{"formula": "YAlTeO6", "sg": "P-31c", "xc": "Boltzmann equation in r2SCAN", "ratio of the best direction's lattice thermal conductivity to the worst's at 300 K by the Boltzmann equation in r2SCAN": 1.27, "lattice thermal conductivity in its worst direction at 300 K by the Boltzmann equation in r2SCAN [W/(m K)]": 9.92, "mean width of the phonons, as a share of their frequency, in r2SCAN at 300 K [%]": 0.9, "mean lattice thermal conductivity at 300 K by the Boltzmann equation in r2SCAN [W/(m K)]": 11.73}